Calculated properties

Compound	Symmetry	System	Functional	Largest eigenvalue of the on-site force-constant matrix (all other atoms held fixed) [eV/Å²]	Self-force constant along the middle principal axis with the rest of the lattice frozen [eV/Å²]	on-site force constant along the softest direction (all other atoms fixed) [eV/Å²]
Si	-	complex of C in an interstitial position and In at a substitutional site (C(i)–In(Si)), charge -1, Cs symmetry, atom: the defect's C, with 3 Si as neighbours	r2SCAN meta-GGA	45.3	21.8	1.74
quartz (O2Si)	P3221	complex of Li in an interstitial position and a C-for-O substitution (Li(i)–C(O)), charge -1, C1 symmetry, atom: the defect's C, with 3 Si as neighbours	r2SCAN meta-GGA	45.7	39.5	7.26